According to r2SCAN, the self-trapped-hole peroxide state (q = +2) in amorphous InGaZnO₄ quenched at 3 K/ps (residing within a few Å of an O atom with states at the top of the valence band, original first shell: 1 Ga at 1.82 Å, 2 Zn at 1.89 and 1.90 Å) (remark: a learned potential made the glass; not checked against measurements, and a related check on crystals missed; one site in one model) has a (2+/0) level's depth below the conduction band minimum of 1.55 eV and a (2+/0) level relative to the valence band maximum of 0.01 eV.